Computed values

formula; space group; case; functional; remark; result
CaMnP4O12; C2/c; T = 300 K; r2SCAN+U; -; "phonon thermal diffusivity 0.63 mm²/s; C_v-weighted anharmonic phonon linewidth as % of frequency 3.6"
EuZnSbF; P4/nmm; -; r2SCAN+U; -; Weiss temperature -6.4 K
LiPbCu2Cl6; C2; -; r2SCAN+U+rVV10; -; E_form -1.12 eV per atom
Mn2AlO6; P-31m; -; DFT-HSE06; -; calculated band gap 0.51 eV
Cu2MoSe4; P-42m; manganese replacing copper (MnCu); r2SCAN+rVV10 with HSE06 band edges; -; "(0/+1) CTL above the VBM 0.18 eV; (0/+1) CTL below the CBM 1.17 eV"
HfZr2Pt; P4/mmm; -; DFT-r2SCAN; -; average Hf Bader charge 0.00 e
Y3Au2Al9; Immm; 197Au Mössbauer spectrum; DFT-r2SCAN; -; "ΔE_Q(Au) 0.44 mm/s; zz component of the Au electric-field-gradient tensor in its principal axis system 3.80 ×10²¹ V/m²; (V_xx − V_yy)/V_zz at the Au site 0.77"
CeMgPt; P-62m; -; DFT-r2SCAN; -; position of the lowest plasmon resonance 11.11 eV
SrIrF6; R-3; -; DFT-r2SCAN; -; calculated E_g (with SOC) 0.72 eV
BaAg2GeSe2S2; C2; -; r2SCAN+rVV10; -; "1D u_rms(Ag) at 0 K 0.055 Å; 1D u_rms(Ba) at 0 K 0.042 Å; 1D u_rms(Ge) at 0 K 0.042 Å; 1D u_rms(Se) at 0 K 0.046 Å; 1D u_rms(S) at 0 K 0.055 Å"
LaY2Bi2; P4/mbm; -; r2SCAN+rVV10; -; "partial DOS of La 5d states at E_F per eV and La atom 0.62; partial DOS of La 4f states at E_F per eV and La atom 0.049; partial DOS of Y 4d states at E_F per eV and Y atom 0.48; partial DOS of Bi 6s states at E_F per eV and Bi atom 0.004; partial DOS of Bi 6p states at E_F per eV and Bi atom 0.052"
tungstenite (tungsten disulfide); P63/mmc; potassium interstitial defect (K_i); r2SCAN+rVV10 with HSE06 band edges; -; "(0/+1) CTL above the VBM 1.50 eV; (0/+1) CTL below the CBM 0.08 eV"
ZrNbMn; I4mm; -; r2SCAN+SOC; -; "orbital contribution to the Mn magnetic moment with spins oriented along the c axis 0.001 μ_B; μ_orb of Mn (spins ∥ a) -0.005 μ_B"
a-Al0.5N0.5; -; ruthenium replacing aluminum (RuAl), site average; DFT-HSE06; "this method missed its lab check in oxides; a learned potential made the glass; often inside a band"; "vertical charge transition level above the VBM, charge +1 to +2 -0.29 eV; vertical charge transition level below the CBM, charge +1 to +2 3.82 eV"
Ca2Ir2Ga3; C2/m; Mössbauer signal from 193Ir nuclei; DFT-r2SCAN; -; "ΔE_Q(Ir) -4.44 mm/s; zz component of the Ir electric-field-gradient tensor in its principal axis system -27.6 ×10²¹ V/m²; (V_xx − V_yy)/V_zz at the Ir site 0.53"
NbPdPt2; Pmmn; -; DFT-r2SCAN; -; "zz component of the Pt electric-field-gradient tensor in its principal axis system -3.52 ×10²¹ V/m²; (V_xx − V_yy)/V_zz at the Pt site 0.17"
MgAu2F12; C2/c; -; DFT-r2SCAN; -; "magnitude of C_Q(Au) 40.0 MHz; highest ν_NQR(Au) 20.3 MHz"
Co5Ni5Pt2; C2/m; -; r2SCAN+SOC; -; "m_orb(Pt) for M ∥ b 0.098 μ_B; Pt orbital moment for magnetization along [−0.21 0 1] 0.092 μ_B"
cubic GaN (110)/cubic C (110) interface; -; -; r2SCAN+rVV10; -; "work of separation 2.73 J/m²; interface dipole (ID) -1.02 eV"
Rb5Re2N6; C2/c; -; DFT-r2SCAN; -; "energy above the convex hull 37 meV atom⁻¹; atomisation energy per atom 4.07 eV per atom; crystallographic density D_x 4.81 g cm⁻³; formation energy with SOC -0.399 eV per atom"
YCu7O12; Im-3; T = 600 K; DFT-r2SCAN; -; "frequency at 50% cumulative lattice thermal conductivity 68 cm-1; frequency at 90% cumulative lattice thermal conductivity 231 cm-1"
Ba2IrN2; I4/mmm; 193Ir Mössbauer spectrum; DFT-r2SCAN; -; "ΔE_Q(Ir) -11.68 mm/s; zz component of the Ir electric-field-gradient tensor in its principal axis system -75.8 ×10²¹ V/m²; (V_xx − V_yy)/V_zz at the Ir site 0.00"
BiHgBr5; C2/c; -; r2SCAN+rVV10; -; "zz component of the Hg electric-field-gradient tensor in its principal axis system -26.4 ×10²¹ V/m²; (V_xx − V_yy)/V_zz at the Hg site 0.31"
CuGaTeSe; R3m; -; r2SCAN+rVV10; -; "u_rms of Se along c at 298 K 0.105 Å; r.m.s. amplitude of thermal vibration of Se transverse to the c-axis at T = 298 K 0.106 Å"
Y4IrAg; F-43m; -; DFT-r2SCAN; -; "zz component of the Ir electric-field-gradient tensor in its principal axis system 25.2 ×10²¹ V/m²; (V_xx − V_yy)/V_zz at the Ir site 0.00; magnitude of C_Q(Ir) 497 MHz; highest ν_NQR(Ir) 248 MHz"
PtP2S6; C2; -; r2SCAN+rVV10; -; "root-mean-square displacement of platinum atoms along a at 298 K 0.072 Å; rms displacement u_rms of Pt along [010] at T = 298 K 0.073 Å; u_rms of Pt along c at 298 K 0.096 Å; root-mean-square displacement of phosphorus atoms along a at 298 K 0.081 Å; rms displacement u_rms of P along [010] at T = 298 K 0.082 Å; u_rms of P along c at 298 K 0.100 Å"
SiAs4Se8; F-43m; silicon-on-arsenic antisite defect (SiAs); DFT-HSE06; -; "(0/+1) CTL above the VBM 0.65 eV; (0/+1) CTL below the CBM 0.38 eV; (−1/0) CTL above the VBM 0.81 eV; (−1/0) CTL below the CBM 0.22 eV"
Ba5Pt2O9; P321; potassium replacing barium (KBa), 2d position, fractional coordinates 1/3, 2/3, 0.25, growth conditions that best promote this defect; r2SCAN with HSE06 band edges; further charges may be stable; defect formation energy at mid-gap -0.99 eV
C4H7NO4; P21; -; r2SCAN+rVV10; -; "1D u_rms(C) at 0 K 0.061 Å; 1D u_rms(H) at 0 K 0.130 Å; 1D u_rms(O) at 0 K 0.075 Å; 1D u_rms(N) at 0 K 0.065 Å"
Na5AuAs2; R-3m; -; r2SCAN shifted to the HSE06 gap; -; linear absorption coefficient (direct transitions, 589 nm) 18 per μm
Co2ZnIn; Pmmm; -; r2SCAN+SOC; -; "μ_orb of In (spins ∥ a) -0.001 μ_B; orbital contribution to the In magnetic moment with spins oriented along the c axis -0.002 μ_B"
a-Ge44In11Se26Te19; -; -; r2SCAN with HSE06's shift; "a learned potential made the glass; this method failed a lab check: Tauc gap, between like materials"; calculated Tauc bandgap E_g 0.409 eV